First-principles data

| formula | symmetry | system | functional | result | measured |
|---|---|---|---|---|---|
| As2 Be3 | Ia-3, No. 206 | temperature: 900, bands: hse06, carriers: holes, doping: 19 | r2SCAN's bands fitted to HSE06's (with spin-orbit coupling) | electronic band gap used (HSE06 hybrid functional, spin-orbit effects included) 1.15 eV | - |
| PbPtO2 | Pccm | - | r2SCAN with spin-orbit coupling | E_inv (r2SCAN, negative for inverted bands) 0.83 eV | - |
| GeSe3 | Pbcm | - | HSE06+D3 | magnetic moment 0.0 μB per atom | - |
| Ba4 In1 O12 Pb2 Tl1 | R-3, No. 148 | - | r2SCAN+rVV10 | cell volume per atom 15 Å³/atom | - |
| As1 Cd1 Ga1 S1 | Pmm2, No. 25 | - | r2SCAN | calculated minimum direct energy gap 0.85 eV | - |
| Ag2 O4 Rh1 Tl1 | P-31m, No. 162 | - | HSE06 | magnetic moment 0.0 μB per atom | - |
| Pd1 Si64 | P-43m, No. 215 | - | r2SCAN | κ_L along the highest-κ direction at room temperature (r2SCAN, BTE) 7.82 W/m·K | - |
| monoclinic ZnAs2 | - | - | r2SCAN | crystallographic density D_x 5.12 g/cm^3; formation energy with respect to competing phases -91 meV per atom; cohesive energy (E_coh) 2.63 eV per atom | density 5.08 g/cm³ |
| Cu2Ta4O11 | C2221 | - | r2SCAN+U | crystallographic density D_x 8.15 g/cm^3; formation energy with respect to competing phases 25 meV per atom | - |
| NiZnSi | P4/nmm | - | r2SCAN | cell volume per atom 14 Å³/atom | - |
| Ag1 N1 Te1 Th1 | P4/nmm, No. 129 | - | r2SCANh | E_form -1.4 eV per atom | - |
| PKU-5 (Al4B6O15) | - | temperature: 300 | Boltzmann equation in r2SCAN | directionally averaged lattice thermal conductivity κ_L at room temperature from the r2SCAN phonon BTE 14.95 W/m·K; lattice contribution to the thermal conductivity along the least conducting axis at room temperature, calculated by solving the BTE with the r²SCAN functional 10.85 W/m·K; lattice thermal conductivity anisotropy ratio κ_max/κ_min at room temperature (BTE, r2SCAN) 2.13; average frequency-normalised phonon linewidth at room temperature (Boltzmann transport, r2SCAN) 0.80 %; relative coherence contribution to the lattice thermal conductivity at room temperature (BTE, r2SCAN) 2.94 % | - |